Computed values

Task: estimate the TM result for BaAgAuSiSe4 (space group C2) (remark: doubtful: it includes the strain energy of another functional's geometry).
Answer: mixing enthalpy with respect to I222 BaAu2SiSe4 and I222 BaAg2SiSe4 0.451 meV/atom